Computed values

Crystal, System, Method, Electron affinity χ [eV]
sodium gallate, "(010)-oriented slab, t ≈ 7 Å, outermost Na atoms replaced with Ag", DFT (r2SCAN), 4.49